ScPdSi in P-6m2, (11-20) surface, 4.2 Å film / DFT (r2SCAN) / electron work function 4.07 eV
BaZnAl₃ in I4mm / DFT (PBEsol) / average DOS within approximately ±0.4 eV of the Fermi level 0.368 states/eV per atom
SnZrBr₆(112̄0) surface in R3̄, 13.6 Å thick film / rMS-RPBEl (remark: doubtful: it includes the strain energy of another functional's geometry) / γ_surf -0.08 J m-2
Ca₂Ti₂SnO₈(110) surface in C2/m, 10.5 Å thick film / hybrid DFT (HSE06) / calculated VBM–CBM gap 4.86 eV
SnGe8C in R3m, (11-20) surface, 3.9 Å film / DFT (r2SCAN) / average DOS within approximately ±0.2 eV of the Fermi level 0.249 states/eV per atom
CoNi₂Si₃ in P2₁/m / rSCAN (remark: doubtful: it includes the strain energy of another functional's geometry) / ΔHf -0.41 eV/atom
Ca₂Ag in I4/mcm / DFT (PBEsol) / elastic modulus C33 43.88 GPa / elastic modulus C44 12.60 GPa / ν (Hill average) 0.313 / longitudinal sound speed in the polycrystalline material 3.772 km/s / shear sound speed (polycrystalline) 1.966 km/s / elastic Debye temperature θD 211.4 K
Hf2Ni9As in P4/mmm / N12 / average DOS within approximately ±0.4 eV of the Fermi level 0.428 states/eV per atom
L12 ScRh₃(111) surface, 6.7 Å thick film / DFT (r2SCAN) / calculated VBM–CBM gap 0.00 eV
Sc₄P₃Te in P6₃/mmc, sulfur at the phosphorus position (site 1 of 2), substitution level 1/18 / DFT (PBEsol) / substitution energy -1.14 eV
zirconium vanadate in Pa3̄, gallium at the zirconium position, substitution level 1/4 / DFT (PBEsol) (remark: doubtful: the cell isn't fully relaxed) / substitution energy 7.41 eV
VMoTaO6 in P-421m, (100) surface, 9.5 Å film / HSE12 (remark: doubtful) / CBM depth below vacuum 5.01 eV